Calculated properties

When Hf2Si (dihafnium silicide) [I4/mcm] is calculated with revPBE, the density of states within about 0.2 eV of the Fermi level is 0.397 states/eV per atom.

We ran GGA-PBE on Ba2SrZr2SnO9 [Cmmm] and found that its formation energy is -2.91 eV per atom.